First-principles data

According to DFT-r2SCAN, strontium orthoborate (Sr3(BO3)2) in R-3c has a rms displacement along one axis at 298 K (Sr) of 0.094 Å, a rms displacement along one axis at 298 K (B) of 0.091 Å and a rms displacement along one axis at 298 K (O) of 0.108 Å. According to DFT-r2SCAN, Li2TaO3 in Immm has a rms displacement along one axis at 298 K (Li) of 0.106 Å, a rms displacement along one axis at 298 K (Ta) of 0.064 Å and a rms displacement along one axis at 298 K (O) of 0.075 Å. At the DFT-r2SCAN level, half-Heusler HfRhSb in F-43m shows a rms displacement along one axis at 298 K (Hf) of 0.061 Å, a rms displacement along one axis at 298 K (Rh) of 0.063 Å and a rms displacement along one axis at 298 K (Sb) of 0.063 Å. At the DFT-r2SCAN level, rubidium niobate (RbNbO3) in P-1 shows a rms displacement along one axis at 298 K (Rb) of 0.198 Å, a rms displacement along one axis at 298 K (Nb) of 0.091 Å and a rms displacement along one axis at 298 K (O) of 0.115 Å. According to DFT-r2SCAN, M'-yttrium orthotantalate in P2/c has a rms displacement along one axis at 298 K (Y) of 0.063 Å, a rms displacement along one axis at 298 K (Ta) of 0.056 Å and a rms displacement along one axis at 298 K (O) of 0.076 Å. At the DFT-r2SCAN level, BaCaMg2Si2 in P-3m1 shows a rms displacement along one axis at 298 K (Ba) of 0.112 Å, a rms displacement along one axis at 298 K (Ca) of 0.117 Å, a rms displacement along one axis at 298 K (Mg) of 0.129 Å and a rms displacement along one axis at 298 K (Si) of 0.102 Å. According to DFT-r2SCAN, Ba5Nb3O3F20 in P6_3/m has a rms displacement along one axis at 298 K (Ba) of 0.105 Å, a rms displacement along one axis at 298 K (Nb) of 0.088 Å, a rms displacement along one axis at 298 K (O) of 0.123 Å and a rms displacement along one axis at 298 K (F) of 0.131 Å. At the r2SCAN+rVV10 level, dialuminum triselenide (Al2Se3) in P3m1 shows a rms displacement along one axis at 298 K (Al) of 0.104 Å and a rms displacement along one axis at 298 K (Se) of 0.098 Å. According to DFT-r2SCAN, rubidium metatitanate (Rb2TiO3) in Cmce has a rms displacement along one axis at 298 K (Rb) of 0.136 Å, a rms displacement along one axis at 298 K (Ti) of 0.096 Å and a rms displacement along one axis at 298 K (O) of 0.135 Å. According to DFT-r2SCAN, Ca2BN2F in Pnma has a rms displacement along one axis at 298 K (Ca) of 0.089 Å, a rms displacement along one axis at 298 K (B) of 0.085 Å, a rms displacement along one axis at 298 K (N) of 0.098 Å and a rms displacement along one axis at 298 K (F) of 0.101 Å. According to DFT-r2SCAN, CaMg2Al2N4 in Cm has a rms displacement along one axis at 298 K (Ca) of 0.083 Å, a rms displacement along one axis at 298 K (Mg) of 0.071 Å, a rms displacement along one axis at 298 K (Al) of 0.060 Å and a rms displacement along one axis at 298 K (N) of 0.071 Å. At the r2SCAN+U+rVV10 level, vanadium(III) oxide bromide (VOBr) in Pmmn shows a rms displacement along one axis at 298 K (V) of 0.078 Å, a rms displacement along one axis at 298 K (O) of 0.084 Å and a rms displacement along one axis at 298 K (Br) of 0.120 Å.